First-principles data

When Ca3Cu7Zn2 (R-3m) is calculated with N12, the formation energy from the elements is -0.09 eV atom⁻¹. We ran MACE-MPA-0 (machine-learned potential) on LaTiO3 (lanthanum titanium trioxide) (C2/m) and found that its formation energy from the elements is -3.33 eV atom⁻¹. When In2PSb (I-42d) is calculated with PBEsol, the formation energy from the elements is -0.12 eV atom⁻¹. We ran HSE06+D3(BJ) on TaHf2S4Se2 (Cm) and found that its formation energy from the elements is -1.37 eV atom⁻¹.